Computed values

zinc-blende ZnSe (F-43m), In on Zn's site next to Li on Zn's site, charge 0, Cs symmetry, local vibrational mode: the 2nd highest of 3 by RPBE at r2SCAN's lattice => harmonic vibrational frequency (64-site supercell, single k-point) 437 cm^-1
amorphous In-Ga oxide (In:Ga = 1:5), O atom (bonded to 3 Ga; 3.02 Å from the defect) at an O vacancy (charge 0; the missing O was bonded to 3 Ga; nearest metals Ga at 1.4 Å, Ga at 1.6 Å, Ga at 2.8 Å, Ga at 3.2 Å and Ga at 3.4 Å) by LAK on r2SCAN geometries (remark: such values missed their lab check; a learned potential made the glass) => ¹⁷O quadrupole coupling C_Q (eQV_zz/h) 4.59 MHz
aqueous conversion of [Sn(C3H2O4)2(H2O)2] (octahedral, singlet, ligand bound by 4 carboxyl O) to [Sn(C3H2O4)(C3H3O4)(OH)(H2O)2] (octahedral, singlet, ligand bound by 3 carboxyl O, protonated at carboxyl O), balanced by liquid water; ligand, in any protonation state: malonate by r2SCAN-D4/SMD//B3LYP-D4 with no outer waters (remark: not checked against measurements) => ΔG° at 25 °C 9.7 kJ mol⁻¹
cluster of 4 palladium atoms on an octahedrally coordinated (1T) PtSe2 monolayer, unreacted on the surface by PBEsol (remark: the same calculation in r2SCAN+rVV10 missed its lab check) => ΔE(upright or heaped − flat-lying) 0.30 eV
interstitial F in amorphous InGaZnO4 (cooled at 3 K/ps), at a site where it rests at charge -1 as a fluoride ion, with F bonded to Zn at 2.04 Å, In at 2.23 Å, Zn at 2.30 Å, In at 2.43 Å, Fermi level at the conduction band minimum, against ½F2 by HSE06 (remark: a learned potential made the glass; not checked against measurements; one site in one model; includes a lasting rearrangement of the glass) => defect formation energy, q = -1 -3.13 eV
α-Al2O3 (R-3c), C on Al's site next to C on Al's site, charge +4, Ci symmetry, local vibrational mode: the 4th highest of 6, shared by the defect's C and C by r2SCAN (remark: its lab check passed, but had no case like this) => ν_harm 1307 cm^-1, harmonic frequency with both ¹²C atoms of the defect replaced by ¹³C 1269 cm^-1
rutile GeO2 (P42/mnm), Au_i migration, path: the lowest for long-range travel along one line, charge +1 by PBEsol (remark: not checked against measurements) => migration barrier 0.21 eV, migration volume (positive if pressure raises the barrier) -2.1 Å3, dE_m/dε for in-plane biaxial strain, (001) plane (ε > 0 in tension) -15 meV/%, lowest (signed) strain coefficient of the migration energy among orientations, under uniaxial tension along [100] -12 meV/%, upper limit over orientations of the slope of hopping barrier versus tensile strain, uniaxial loading along [100] 5 meV/%
α-quartz SiO2 (P3221), fluorine substitutional on oxygen next to a vacant oxygen site, total magnetization (μB): 1 for q = +2, 0 for q = +1, metastable minimum for q = +2 by DD-r2SCAN (remark: one charge is never the lowest (negative U); the pair isn't bound at some charges; such values missed their lab check) => E(q = +2, R_eq of q = +1) − E(q = +2, R_eq of q = +2) 2.15 eV, HR factor, q = +2, starting at the q = +1 geometry 92, ħω_eff, charge state q = +2, along the +2/+1 configuration coordinate 20 meV, E(q = +1, R_eq of q = +2) − E(q = +1, R_eq of q = +1) 3.32 eV, HR factor, q = +1, starting at the q = +2 geometry 72, ħω_eff, charge state q = +1, along the +2/+1 configuration coordinate 43 meV
HF-loaded (8.1 per nm²) GaN(10-10) with one F bound to each top Ga and one H bound to each top N, 0.99 nm² supercell by r2SCAN+rVV10 (remark: a rebuilt layer, which a real surface needn't reach) => q_H from Bader charge analysis, averaged over added H with 1 N in the first coordination shell 0.40 e, d(H-N), mean for added H bonded to 1 N 1.020 Å
SiBr3 on the Sc/Si-terminated ScSi(010) surface (c < a < b setting) by optB88-vdW//rev-vdW-DF2 (remark: the same calculation in rev-vdW-DF2 missed its lab check) => E_f [HBr(g)/SiH4(g)/H2(g) reference] -5.15 eV
amorphous In-Ga-Zn-O (In:Ga:Zn = 1:1:4), O atom (bonded to 2 Ga and 1 Zn; 2.77 Å from the defect) at an O vacancy with one H 3.8 Å away (charge -1; as H on metal; the missing O was bonded to 1 In, 1 Ga and 2 Zn; the metals nearest to the vacant site are Zn at 1.6 Å, In at 1.6 Å, Zn at 2.1 Å, Zn at 2.4 Å and Ga at 2.9 Å) by r2SCAN (remark: not checked against measurements; a learned potential made the glass; it may ionize in a larger cell; metals trap two of the electrons, and in HSE06 such forms are almost never as stable as charge +1; without the cell's charged background, about 0.2 eV higher per unit of positive charge; with the core hole its sign may differ) => O 1s XPS binding energy shift (initial-state approximation) referenced to the mean of all O sites in the defect-free film 0.05 eV, O 1s binding energy shift without final-state effects, relative to the same atom in the absence of the defect 0.04 eV
first transition state for Si–O bond cleavage in SiF3-OSiH3 (SiO2 cluster model) by HF in water, 2 further explicit waters, etchant at 1 mol/L, associative path; at this point: Si-F forms and H transfer by B3LYP-D4/C-PCM => d(Si–O) for the bond to the leaving group 1.597 Å, imaginary-mode frequency ν_i (magnitude) 254 cm^-1, incipient Si–F bond length 2.275 Å, bond angle between the attacking and departing groups 82 degrees